DFT results

## amorphous CaMgSi2O6, one N2 molecule, at one cell's bottleneck, in a ring of 1 Ca, 1 Mg, 3 Si and 5 O atoms, centred 1.49 Å from the nearest atom of the undisturbed glass, closest contact N to O 2.34 Å
PBE0-D3(BJ) on r2SCAN+rVV10 geometries results
remark: not checked against measurements; a learned potential made the glass; bonds of the glass change; a lower path may be missing
activation energy of permeability (peak of the lowest-barrier path across the glass, gas-phase reference): 3.52 eV
diffusion energy barrier ΔE_diff (top of the easiest pathway through the glass, with the lowest-energy site as zero): 2.78 eV

## methylated silica glass (SiCOH) with equal numbers of methyl groups and Si atoms (simulation cell Si22C22O33H66), one Cl2 molecule, at one cell's bottleneck, centred 1.19 Å from the nearest atom of the undisturbed glass, closest contact Cl to H 2.64 Å
r2SCAN on r2SCAN+rVV10 geometries results
remark: not checked against measurements; the glass is a bond-switching model; for the intact gas, which may also react with the glass; what the saddle joins is unconfirmed; the barrier is only a lower bound for its path; one of the path's saddles is unconfirmed, so the barrier may be too low; a lower path may be missing
activation energy of permeability (peak of the lowest-barrier path across the glass, gas-phase reference): 0.70 eV
diffusion energy barrier ΔE_diff (top of the easiest pathway through the glass, with the lowest-energy site as zero): 0.80 eV

## amorphous Y2O3, one Ar atom, at one cell's bottleneck, in a ring of 5 Y and 5 O atoms, centred 1.61 Å from the nearest atom of the undisturbed glass, closest contact Ar to O 2.66 Å
rev-vdW-DF2 on r2SCAN+rVV10 geometries results
remark: not checked against measurements; a learned potential made the glass; bonds of the glass change; one of the path's saddles is unconfirmed, so the barrier may be too low; a lower path may be missing
activation energy of permeability (peak of the lowest-barrier path across the glass, gas-phase reference): 3.69 eV
diffusion energy barrier ΔE_diff (top of the easiest pathway through the glass, with the lowest-energy site as zero): 2.35 eV

## amorphous GeSe, one He atom, at one cell's bottleneck, centred 1.94 Å from the nearest atom of the undisturbed glass, closest contact He to Ge 2.47 Å
r2SCAN on r2SCAN+rVV10 geometries results
remark: not checked against measurements; a learned potential made the glass
activation energy of permeability (peak of the lowest-barrier path across the glass, gas-phase reference): 0.74 eV
diffusion energy barrier ΔE_diff (top of the easiest pathway through the glass, with the lowest-energy site as zero): 0.51 eV

## a-MgAl2O4, one Ne atom, at one cell's bottleneck, in a ring of 4 Al, 1 Mg and 5 O atoms, centred 1.38 Å from the nearest atom of the undisturbed glass, closest contact Ne to O 2.18 Å
r2SCAN on r2SCAN+rVV10 geometries results
remark: not checked against measurements; a learned potential made the glass; bonds of the glass change
activation energy of permeability (peak of the lowest-barrier path across the glass, gas-phase reference): 2.75 eV
diffusion energy barrier ΔE_diff (top of the easiest pathway through the glass, with the lowest-energy site as zero): 2.13 eV

## a-Sc2O3, one H2 molecule, at one cell's bottleneck, in a ring of 3 Sc and 3 O atoms, centred 1.83 Å from the nearest atom of the undisturbed glass, closest contact H to O 1.87 Å
rev-vdW-DF2 on r2SCAN+rVV10 geometries results
remark: not checked against measurements; a learned potential made the glass; bonds of the glass change; for the intact gas, which may also react with the glass
activation energy of permeability (peak of the lowest-barrier path across the glass, gas-phase reference): 2.05 eV
diffusion energy barrier ΔE_diff (top of the easiest pathway through the glass, with the lowest-energy site as zero): 1.29 eV

## amorphous TiSi2O6, one CO2 molecule, at one cell's bottleneck, in a ring of 2 Ti, 4 Si and 6 O atoms, centred 2.3 Å from the nearest atom of the undisturbed glass, closest contact C to O 2.51 Å
r2SCAN on r2SCAN+rVV10 geometries results
remark: not checked against measurements; a learned potential made the glass; bonds of the glass change; for the intact gas, which may also react with the glass
activation energy of permeability (peak of the lowest-barrier path across the glass, gas-phase reference): 1.07 eV
diffusion energy barrier ΔE_diff (top of the easiest pathway through the glass, with the lowest-energy site as zero): 1.31 eV

## amorphous Y2Si2O7, one Kr atom, at one cell's bottleneck, in a ring of 4 Y, 2 Si and 6 O atoms, centred 1.39 Å from the nearest atom of the undisturbed glass, closest contact Kr to O 2.71 Å
PBE0-D3(BJ) on r2SCAN+rVV10 geometries results
remark: not checked against measurements; a learned potential made the glass; bonds of the glass change; a lower path may be missing
activation energy of permeability (peak of the lowest-barrier path across the glass, gas-phase reference): 4.55 eV
diffusion energy barrier ΔE_diff (top of the easiest pathway through the glass, with the lowest-energy site as zero): 3.67 eV

## Si40O70 model of amorphous SiOₓ with x = 1.75, one NH3 molecule, at one cell's bottleneck, in a ring of 10 Si and 9 O atoms, centred 1.86 Å from the nearest atom of the undisturbed glass, closest contact H to O 2.09 Å
rev-vdW-DF2 on r2SCAN+rVV10 geometries results
remark: not checked against measurements; the glass is a bond-switching model; a lower path may be missing
activation energy of permeability (peak of the lowest-barrier path across the glass, gas-phase reference): 0.53 eV
diffusion energy barrier ΔE_diff (top of the easiest pathway through the glass, with the lowest-energy site as zero): 1.21 eV

## amorphous InGaZnO4, one Kr atom, at one cell's bottleneck, in a ring of 3 Ga, 2 In, 1 Zn and 6 O atoms, centred 0.95 Å from the nearest atom of the undisturbed glass, closest contact Kr to Zn 2.45 Å
r2SCAN+rVV10 results
remark: not checked against measurements; a learned potential made the glass; bonds of the glass change; one of the path's saddles is unconfirmed, so the barrier may be too low; a lower path may be missing
activation energy of permeability (peak of the lowest-barrier path across the glass, gas-phase reference): 4.25 eV
zero-point energy correction to the permeation barrier: 0.02 eV

## amorphous GeS2, one Ne atom
PBE0-D3(BJ) on r2SCAN+rVV10 geometries results
remark: not checked against measurements; a learned potential made the glass; in some cells the top is approximate, as no saddle converged, or the barrier is only a lower bound for its path
median permeation activation energy EP (5 cells, maximum along the most favorable pathway through the glass, measured from the free gas): 0.30 eV

## amorphous GeO2, one N2 molecule
PBE0-D3(BJ) on r2SCAN+rVV10 geometries results
remark: not checked against measurements; a learned potential made the glass; in some cells the top is approximate, as no saddle converged
median permeation activation energy EP (5 cells, maximum along the most favorable pathway through the glass, measured from the free gas): 0.77 eV
energy barrier for diffusion along the easiest path through the glass (highest point minus lowest-energy site, median of 5 supercells): 1.05 eV